Computed values

Ag2ZnGeTe4 (I-4), (001) surface, ending in half a plane of AgZn over 2 Te, from the bulk band edges; HSE06; electron affinity: 3.56 eV
monoclinic Cd2Ge2As3P (C2), In-on-Cd substitution; r²SCAN+rVV10 with HSE06 band edges; transition level above valence band (+1/0): 0.81 eV; transition level below conduction band (+1/0): 0.00 eV